DFT results

Task: estimate the r2SCAN result for Ca2Zn5Si3 (P4mm).
Answer: n(Zn 3d) per atom summed over filled states 10, centroid of the occupied Zn 3d PDOS (EF = 0) -7.78 eV, n(Si 3p) per atom summed over filled states 4.0 and centroid of the occupied Si 3p PDOS (EF = 0) -3.30 eV

Q: What does r2SCAN+rVV10 give for NH₄Sm(C₂O₄)(SO₄)·H₂O (P2₁/c)?
A: The n(C 2p) per atom summed over filled states is 1.8, the centre of gravity of the occupied C 2p states with respect to the top of the valence band is -6.30 eV, the n(S 3p) per atom summed over filled states is 1.2, the centre of gravity of the occupied S 3p states with respect to the top of the valence band is -5.80 eV, the n(O 2p) per atom summed over filled states is 4.8 and the centre of gravity of the occupied O 2p states with respect to the top of the valence band is -2.93 eV.

Task: estimate the r2SCAN result for Mn₃FeAs₄ (manganese iron arsenide) (P2/m).
Answer: n(As 4p) per atom summed over filled states 3.9 and centroid of the occupied As 4p PDOS (EF = 0) -3.74 eV

Q: What does r2SCAN give for MoSb2Se (P21/c)?
A: The n(Se 4p) per atom summed over filled states is 4.2 and the centroid of the occupied Se 4p PDOS (EF = 0) is -4.18 eV.

Q: What does r2SCAN give for V₆CoSi (vanadium cobalt silicide) (Pm-3)?
A: The n(V 3d) per atom summed over filled states is 4.0, the centroid of the occupied V 3d PDOS (EF = 0) is -1.85 eV, the n(Co 3d) per atom summed over filled states is 7.8, the centroid of the occupied Co 3d PDOS (EF = 0) is -2.45 eV, the n(Si 3p) per atom summed over filled states is 3.2 and the centroid of the occupied Si 3p PDOS (EF = 0) is -3.95 eV.

Q: What does r2SCAN give for Ca2InGaO5 (Cmc21)?
A: The n(Ga 4p) per atom summed over filled states is 0.8, the centre of gravity of the occupied Ga 4p states with respect to the top of the valence band is -3.16 eV, the n(O 2p) per atom summed over filled states is 5.1 and the centre of gravity of the occupied O 2p states with respect to the top of the valence band is -1.74 eV.

Task: estimate the r2SCAN+rVV10 result for Ra4PbTe5 (I4/mmm).
Answer: n(Pb 6s) per atom summed over filled states 2.0, centre of gravity of the occupied Pb 6s states with respect to the top of the valence band -7.32 eV, n(Pb 6p) per atom summed over filled states 1.7, n(Te 5s) per atom summed over filled states 1.9, centre of gravity of the occupied Te 5s states with respect to the top of the valence band -9.32 eV and n(Te 5p) per atom summed over filled states 5.3

Task: estimate the r2SCAN+U result for perovskite thallium manganese fluoride.
Answer: n(Tl 6s) per atom summed over filled states 1.9, centre of gravity of the occupied Tl 6s states with respect to the top of the valence band -3.13 eV, n(Tl 6p) per atom summed over filled states 0.5, centre of gravity of the occupied Tl 6p states with respect to the top of the valence band -4.26 eV, n(Mn 3d) per atom summed over filled states 5.1 and centre of gravity of the occupied Mn 3d states with respect to the top of the valence band -1.50 eV

Task: estimate the r2SCAN+U result for Mn2FeO4 (C2/m).
Answer: n(Mn 3d) per atom summed over filled states 5.0, centroid of the occupied Mn 3d PDOS (EF = 0) -3.89 eV, n(Fe 3d) per atom summed over filled states 5.8, centroid of the occupied Fe 3d PDOS (EF = 0) -6.37 eV, n(O 2p) per atom summed over filled states 5.2 and centroid of the occupied O 2p PDOS (EF = 0) -4.62 eV

Q: What does r2SCAN+rVV10 give for KUBr6 (Cc)?
A: The n(K 3p) per atom summed over filled states is 6.0, the centre of gravity of the occupied K 3p states with respect to the top of the valence band is -12.44 eV, the n(U 6d) per atom summed over filled states is 2.5, the n(U 5f) per atom summed over filled states is 2.8, the centre of gravity of the occupied U 5f states with respect to the top of the valence band is -0.89 eV and the n(Br 4p) per atom summed over filled states is 5.2.

Q: What does r2SCAN give for Ti₅Sb₃S (P6₃/mcm)?
A: The n(S 3p) per atom summed over filled states is 4.5 and the centroid of the occupied S 3p PDOS (EF = 0) is -5.90 eV.

Task: estimate the r2SCAN+U result for CaBiCr₂O₈ (calcium bismuth chromium oxide) (F222).
Answer: n(Bi 6s) per atom summed over filled states 1.8, centroid of the occupied Bi 6s PDOS (EF = 0) -9.53 eV, n(Bi 6p) per atom summed over filled states 1.1, centroid of the occupied Bi 6p PDOS (EF = 0) -6.06 eV, n(Cr 3d) per atom summed over filled states 3.9 and centroid of the occupied Cr 3d PDOS (EF = 0) -5.58 eV

Q: What does r2SCAN give for BaCaCu2As2 (P-3m1)?
A: The n(Ba 5p) per atom summed over filled states is 6.0, the centroid of the occupied Ba 5p PDOS (EF = 0) is -14.11 eV, the n(Cu 3d) per atom summed over filled states is 9.8, the centroid of the occupied Cu 3d PDOS (EF = 0) is -3.27 eV, the n(As 4s) per atom summed over filled states is 1.7 and the centroid of the occupied As 4s PDOS (EF = 0) is -11.19 eV.

Task: estimate the r2SCAN+U result for SrBi₄Fe₅O₁₅ (strontium bismuth iron oxide) (P1).
Answer: n(Bi 6s) per atom summed over filled states 1.7, centre of gravity of the occupied Bi 6s states with respect to the top of the valence band -8.36 eV, n(Bi 6p) per atom summed over filled states 1.4, centre of gravity of the occupied Bi 6p states with respect to the top of the valence band -3.40 eV, n(Fe 3d) per atom summed over filled states 5.7 and centre of gravity of the occupied Fe 3d states with respect to the top of the valence band -5.29 eV

Task: estimate the r2SCAN+rVV10 result for CsNaHfBr₆ (cesium sodium hafnium bromide) (P-31c).
Answer: n(Cs 5p) per atom summed over filled states 6.0, centre of gravity of the occupied Cs 5p states with respect to the top of the valence band -6.43 eV, n(Hf 5d) per atom summed over filled states 2.5, n(Br 4p) per atom summed over filled states 5.5 and centre of gravity of the occupied Br 4p states with respect to the top of the valence band -1.11 eV

Q: What does r2SCAN give for Sc₆As₂Te₃Se (C2/m)?
A: The n(Te 5s) per atom summed over filled states is 1.7, the centroid of the occupied Te 5s PDOS (EF = 0) is -12.47 eV, the n(Te 5p) per atom summed over filled states is 4.7, the centroid of the occupied Te 5p PDOS (EF = 0) is -4.07 eV, the n(Se 4p) per atom summed over filled states is 4.7 and the centroid of the occupied Se 4p PDOS (EF = 0) is -5.25 eV.

Q: What does r2SCAN give for Y₂Pt₃ZnGe₄ (yttrium platinum zinc germanide) (P-4m2)?
A: The n(Ge 4s) per atom summed over filled states is 1.4, the centroid of the occupied Ge 4s PDOS (EF = 0) is -9.33 eV, the n(Ge 4p) per atom summed over filled states is 3.0 and the centroid of the occupied Ge 4p PDOS (EF = 0) is -3.92 eV.

Task: estimate the r2SCAN result for the Ca-Zn-Ga compound CaZn₂Ga₂ (I4/mmm).
Answer: n(Zn 3d) per atom summed over filled states 10, centroid of the occupied Zn 3d PDOS (EF = 0) -7.47 eV, n(Ga 4s) per atom summed over filled states 1.4, centroid of the occupied Ga 4s PDOS (EF = 0) -6.58 eV, n(Ga 4p) per atom summed over filled states 3.2 and centroid of the occupied Ga 4p PDOS (EF = 0) -2.59 eV

Task: estimate the r2SCAN result for the Ti-Fe-Al compound Ti₅Fe₄Al (P4/mmm).
Answer: n(Ti 3d) per atom summed over filled states 2.9, centroid of the occupied Ti 3d PDOS (EF = 0) -1.96 eV, n(Fe 3d) per atom summed over filled states 6.9, centroid of the occupied Fe 3d PDOS (EF = 0) -2.03 eV, n(Al 3p) per atom summed over filled states 2.6 and centroid of the occupied Al 3p PDOS (EF = 0) -2.99 eV

Task: estimate the r2SCAN+rVV10 result for LiAlS3O6Cl4 (Pnma).
Answer: n(O 2p) per atom summed over filled states 4.7 and centre of gravity of the occupied O 2p states with respect to the top of the valence band -3.42 eV

Q: What does r2SCAN give for Y2PdCuGa4 (Amm2)?
A: The n(Y 4d) per atom summed over filled states is 2.1, the centroid of the occupied Y 4d PDOS (EF = 0) is -2.59 eV, the n(Pd 4d) per atom summed over filled states is 9.2, the centroid of the occupied Pd 4d PDOS (EF = 0) is -3.71 eV, the n(Cu 3d) per atom summed over filled states is 9.7 and the centroid of the occupied Cu 3d PDOS (EF = 0) is -3.50 eV.

Q: What does r2SCAN give for ZrCr₃Ge₂ (zirconium chromium germanide) (P6₃/mmc)?
A: The n(Ge 4p) per atom summed over filled states is 3.1 and the centroid of the occupied Ge 4p PDOS (EF = 0) is -3.84 eV.

Q: What does r2SCAN give for Zr2CuAl5 (Pbam)?
A: The n(Zr 4d) per atom summed over filled states is 3.6, the centroid of the occupied Zr 4d PDOS (EF = 0) is -2.41 eV, the n(Cu 3d) per atom summed over filled states is 9.7, the centroid of the occupied Cu 3d PDOS (EF = 0) is -3.34 eV, the n(Al 3p) per atom summed over filled states is 2.1 and the centroid of the occupied Al 3p PDOS (EF = 0) is -3.57 eV.

Task: estimate the r2SCAN+U result for V₂P₅O₁₆ (P2/c).
Answer: n(V 3d) per atom summed over filled states 2.9, centroid of the occupied V 3d PDOS (EF = 0) -3.43 eV, n(P 3p) per atom summed over filled states 1.0, centroid of the occupied P 3p PDOS (EF = 0) -7.14 eV, n(O 2p) per atom summed over filled states 4.8 and centroid of the occupied O 2p PDOS (EF = 0) -4.85 eV